Simulation summary

Zr (space group P63/mmc), Ir replacing Zr at the I_2 fault, (0001) plane,; r2SCAN (remark: not checked against measurements; the reference site may not be converged; a lower structure may be missing); segregation energy (on the site nearest the fault plane, negative if bound) -0.220 eV; segregation energy (on the lowest site near the fault, negative if bound) -0.396 eV
Ta (space group Im-3m), Zr_Ta at the (112) CTB, with an in-plane translation away from the ideal structure; PBEsol on r²SCAN geometries (remark: not checked against measurements); segregation energy (on the site nearest the fault plane, negative if bound) -0.115 eV
Si-terminated C54 TiSi2(111) slab with N substituted at one Si site 0.6 Å below the surface, lattice parameters a < b < c, N moves off the lattice site on relaxation; r²SCAN+rVV10 on rescaled rev-vdW-DF2 geometries (remark: the same calculation in rev-vdW-DF2 missed its lab check on pure metals; the clean surface is partly reconstructed; metastable, as a structure with a displaced host atom lies lower; reference state: metastable, as a structure with a displaced host atom lies lower); segregation energy (from the like site 4.4 Å deep, negative if this site is favored) -1.87 eV
W (space group Im-3m), Si_W at the unstable stacking fault along the 1/2[11-1] slip path on (112); PBEsol on r²SCAN geometries (remark: not checked against measurements); segregation energy (on the site nearest the fault plane, negative if bound) -1.114 eV
NiAl (space group Pm-3m), Cu substituting for Al at the (112) antiphase boundary, fault vector 1/2[11-1]; PBEsol on r²SCAN geometries (remark: not checked against measurements); segregation energy (on the site nearest the fault plane, negative if bound) -0.397 eV
Cu (space group Fm-3m), Ge on Cu's site at the top of the slip by 1/2[1-10] on (110); RPBE on r²SCAN geometries (remark: not checked against measurements); segregation energy (on the site nearest the fault plane, negative if bound) -0.218 eV
Co/Si-terminated CoSi(100) slab with C substituted for one of its top-layer Si atoms; BEEF-vdW on rescaled rev-vdW-DF2 geometries (remark: the same calculation in rev-vdW-DF2 missed its lab check on pure metals); segregation energy (from the like site 4.4 Å deep, negative if this site is favored) -1.37 eV
InP (space group F-43m), O_P at the (111) intrinsic stacking fault, net charge +1 e; r²SCAN (VASP) (remark: not checked against measurements; uncertain by about 0.005 eV from the potential step across the fault); segregation energy (on the site nearest the fault plane, negative if bound, from the side of the polar fault on which the guest's energy is lower) 0.006 eV; segregation energy (on the lowest site near the fault, negative if bound, from the side of the polar fault on which the guest's energy is lower) -0.014 eV
RuAl (space group Pm-3m), Ti substituting for Ru at the (112) antiphase boundary, displacement vector 1/2[11-1], after lateral displacement from the ideal structure; PBEsol on r²SCAN geometries (remark: not checked against measurements); segregation energy (on the site nearest the fault plane, negative if bound) -1.124 eV
ZnO (space group P63mc), Fe_Zn at the PSF on the (11-20) plane, R = 1/2[1-101], q = +1; PBEsol on r²SCAN geometries (remark: not checked against measurements); segregation energy (on the site nearest the fault plane, negative if bound) -0.022 eV; segregation energy (on the lowest site near the fault, negative if bound) -0.078 eV
GaN (space group P63mc), Ti replacing Ga at the I_2 fault, (0001) plane,, net charge +1 e; HSE06 on r²SCAN geometries (remark: not checked against measurements); segregation energy (on the site nearest the fault plane, negative if bound, from the side of the polar fault on which the guest's energy is lower) 0.152 eV; segregation energy (on the lowest site near the fault, negative if bound, from the side of the polar fault on which the guest's energy is lower) 0.000 eV
TaSi2 (space group P6222), S substituting for Si at the (0001) stacking fault, fault vector 1/6[2-1-10]; RPBE on r²SCAN geometries (remark: not checked against measurements); segregation energy (on the site nearest the fault plane, negative if bound) -0.260 eV; segregation energy (on the lowest site near the fault, negative if bound) -0.460 eV
InN (space group P63mc), substitutional Ca on the In site at the (10-10) IDB*, net charge -1 e; HSE06 on r²SCAN geometries (remark: not checked against measurements); segregation energy (on the site nearest the fault plane, negative if bound) -0.086 eV
Mo (space group Im-3m), Cu_Mo at the unstable stacking fault along the 1/2[11-1] slip path on (112); PBEsol on r²SCAN geometries (remark: not checked against measurements); segregation energy (on the site nearest the fault plane, negative if bound) -0.767 eV
Al_Zr in ZrSi2(021) (Si-terminated, site depth 4.3 Å), axes c < a < b; RPBE on rescaled rev-vdW-DF2 geometries (remark: the same calculation in rev-vdW-DF2 missed its lab check on pure metals; reference state: metastable, as a structure with a displaced host atom lies lower); segregation energy (from the like site 4.6 Å deep, negative if this site is favored) 0.10 eV
SiC (space group P63mc), substitutional Sc on the Si site at the (4,1) stacking fault on the (0001) plane, polytype 4H, Zhdanov numbers along the outward normal of the Si face, net charge -1; r²SCAN (VASP) (remark: not checked against measurements; uncertain by about 0.005 eV from the potential step across the fault); segregation energy (on the site nearest the fault plane, negative if bound, from the bulk's cubic site, from the side of the polar fault on which the guest's energy is lower) 0.218 eV; segregation energy (on the lowest site near the fault, negative if bound, from the bulk's cubic site, from the side of the polar fault on which the guest's energy is lower) 0.089 eV
ZnSe (space group F-43m), Cl_Se at the (111) intrinsic stacking fault, net charge +1 e; HSE06 on r²SCAN geometries (remark: not checked against measurements); segregation energy (on the site nearest the fault plane, negative if bound, from the side of the polar fault on which the guest's energy is lower) -0.006 eV; segregation energy (on the lowest site near the fault, negative if bound, from the side of the polar fault on which the guest's energy is lower) -0.012 eV
GaP (space group F-43m), H in an interstitial site at the coherent twin boundary with (111) twin plane, ortho-twin, in the +1 charge state; r²SCAN (VASP) (remark: not checked against measurements; uncertain by about 0.005 eV from the potential step across the fault); segregation energy (on the lowest site in the fault, negative if bound, from the side of the polar fault on which the guest's energy is lower) -0.044 eV
Si (space group Fd-3m), Si-site Se at the (111) ESF, net charge 0 e; r²SCAN (VASP) (remark: not checked against measurements); segregation energy (on the site nearest the fault plane, negative if bound) -0.078 eV; segregation energy (on the lowest site near the fault, negative if bound) -0.109 eV; change in the fault energy per 1% of sites (estimated for a dilute random solution) -1.2 mJ/m²
Ru (space group P63/mmc), Zn replacing Ru at the I_2 fault, (0001) plane,; r2SCAN (remark: not checked against measurements; the reference site may not be converged); segregation energy (on the site nearest the fault plane, negative if bound) -0.462 eV
Nb (space group Im-3m), Au_Nb at the unstable stacking fault along the 1/2[1-11] slip path on (110); RPBE on r²SCAN geometries (remark: not checked against measurements); segregation energy (on the site nearest the fault plane, negative if bound) 0.170 eV; segregation energy (on the lowest site near the fault, negative if bound) 0.069 eV
Ni-terminated δ-Ni2Si(100) with F substituted for one first-layer Ni atom, c > a > b cell setting, F does not stay on the site when relaxed; r²SCAN+rVV10 on rescaled rev-vdW-DF2 geometries (remark: the same calculation in rev-vdW-DF2 missed its lab check on pure metals); segregation energy (from the like site 4.4 Å deep, negative if this site is favored) -4.13 eV
Ti (space group P63/mmc), Bi replacing Ti at the I_2 fault, (0001) plane,; r2SCAN (remark: not checked against measurements); segregation energy (on the site nearest the fault plane, negative if bound) -0.570 eV
Rh (space group Fm-3m), As on Rh's site at the coherent twin boundary on (111); PBEsol on r²SCAN geometries (remark: not checked against measurements); segregation energy (on the site nearest the fault plane, negative if bound) -0.074 eV